{"formula": "reaction Ru(CH3)Cp(CO)2* + H* → Ru(CH3)(CO)2* + CpH* on Ru(0001)", "xc": "harmonic transition-state theory on rev-vdW-DF2", "remark": "this method missed its lab check on barriers; a ligand is bound by another atom than usual; only an estimate, as no saddle converged", "log₁₀(k_−1/s⁻¹), reverse step, per site with θ = 1 for each reacting adsorbate, T = 300 °C": 2.1}
{"formula": "rearranged form of bare monoclinic HfO2(001), then modified (added HCl: 11.4 per nm²)", "case": "recoil ejection of H2O from the surface, one run with H2O recoiling as a unit at an initial 1.796 eV along the outward normal, bound to the surface by 1 O–Hf bond, its O starting 2.31 Å below the uppermost atom, 1.06 nm² supercell at 0 K", "xc": "r2SCAN molecular dynamics", "remark": "may be off, as the trajectory didn't conserve energy well", "maximum restoring force on H2O [eV/Å]": 0.90, "H2O displacement along the outward normal at peak force [Å]": 1.29, "ejection angle from the surface normal as the H2O clears the surface [°]": 9, "parallel kinetic energy E∥ of H2O on clearing the surface [eV]": 0.00, "kinetic energy of H2O in its center-of-mass frame as it clears the surface [eV]": 0.01, "total kinetic energy of the slab atoms at the moment the H2O comes clear [eV]": 0.42}
{"formula": "gaseous Al(C9H15O2)3 (C9H15O2 has SMILES CCCCC(C(C)=O)=C(C)[O-])", "case": "from the crystal with space group P-1, 2 formula units per primitive cell, hypothetical packing copied from the Co analogue", "xc": "rev-vdW-DF2", "dipole moment μ [D]": 1.80, "mean Al–O bond distance [Å]": 1.888}
{"formula": "iridium oxide (IrO2)", "sg": "P42/mnm, #136", "case": "interstitial N (N_i) diffusion, in its equilibrium configuration N kicks out a host O atom and occupies its site", "xc": "RPBE on rescaled r2SCAN geometries", "remark": "not checked against measurements", "3D migration energy barrier Em without zero-point correction [eV]": 2.33, "migration energy Em for three-dimensional diffusion including r2SCAN ZPE [eV]": 2.26}